DFT-LDA run on Pd5Sr [P6/mmm] finished: computed band gap = 0.00 eV
optB88-vdW run on B11 TiAg [P4/nmm], +2.4% uniaxial strain along [110] finished: computed band gap = 0.00 eV
HSE06 hybrid DFT run on AsAuGe [C2] finished: computed band gap = 0.48 eV
HSE06 hybrid DFT run on Hf2Sc9Zr [Immm], -1.5% uniaxial strain along [010] finished: computed band gap = 0.00 eV
HSE06 hybrid DFT run on CGeSiSn [P-4m2] finished: computed band gap = 0.00 eV
DFT (PBEsol) run on CaMg2Se3 [Immm], on the lattice of CaMg2S3 finished: computed band gap = 2.17 eV
DFT (PBEsol) run on BaSnF6 [R-3m], +1% uniaxial strain along [11-20] finished: computed band gap = 5.04 eV
HISS+SOC run on Ag3Sb [Pmmn], +1.5% biaxial strain in the (010) plane finished: computed band gap = 0.00 eV; vs experimental value: unstrained Ag3Sb (phase not stated): band gap 0 eV (metallic, no gap)
DFT (PBEsol) run on Si5Sn [I-4m2], at 4.5 GPa (remark: doubtful: the gap is so narrow that the bands may be crossed or inverted) finished: computed band gap = 0.07 eV
AM05 run on CuFeO6Sr2 [R-3] finished: computed band gap = 0.00 eV
r2SCAN meta-GGA run on Al2BaSe2Te2 [Cccm], +2% uniaxial strain along [100], other dimensions held finished: computed band gap = 2.49 eV
HSE06 hybrid DFT run on AlCu2Pd [P4/mmm] finished: computed band gap = 0.00 eV